Calculated properties

r2SCAN+SOC run on Mg-Sc-Pt compound Mg2Sc2Pt3 (space group R-3m), (10-11) surface plane, 11.6 Å film finished: density of states within about 0.2 eV of the Fermi energy = 0.472 states/eV per atom
BEEF-vdW run on BaCaCuO3 (barium calcium copper oxide) (space group C2/m), (100) surface plane, 18.6 Å film (remark: doubtful: it includes the strain energy of another functional's geometry) finished: surface energy = 0.53 J m-2
GGA-PBEsol run on Ta4Al2CN (space group P-3m1), (11-20) surface plane, 6.0 Å film finished: work function φ = 3.87 eV
TM run on famatinite-type Cu3AsSe4, Co_{As} defect, 1 in 4 finished: density of states within about 0.4 eV of the Fermi energy = 0.478 states/eV per atom, spin polarisation near the Fermi level = 3.87 %, cell spin magnetic moment = 1.125 Bohr magnetons, maximum atom-resolved spin moment = 1.700 Bohr magnetons
GGA-PBEsol run on Ti4C2AsP (space group P-6m2), (11-20) surface plane, 6.3 Å film finished: surface energy = 2.43 J m-2
HSE run on Sr2Mn3As2O2 (space group I4/mmm), (100) surface plane, 7.8 Å film (remark: doubtful) finished: work function φ = 3.28 eV
GFN1-xTB (tight binding) run on Si2CGe (space group Cm) finished: density of states within about 0.4 eV of the Fermi energy = 0.121 states/eV per atom
PET-OMAD-S+D3(BJ) (machine-learned potential) run on Bi2I5Br (space group P1) finished: average volume per atom = 36.8 Å^3/atom
vdW-DF-cx run on CsHf2Br9 (cesium hafnium bromide) (space group P2/c), Se_{Br} defect (site 2 of 5), 1 in 36 finished: computed widest band gap in the vicinity of the Fermi level = 2.006 eV, computed E_LUMO − E_HOMO = 0.385 eV
rigid-ion Morse (force field) run on barium metasilicate (space group P212121), (001) surface plane, 12.4 Å film finished: surface energy = 0.53 J m-2
N12 run on CuAlSTe (space group Cc), (010) surface, 4.0 Å film finished: E_vac − E_CBM = 2.85 eV
HSE run on In2Ga2PAs3 (space group Pm) finished: computed widest band gap in the vicinity of the Fermi level = 0.869 eV, computed E_LUMO − E_HOMO = 0.869 eV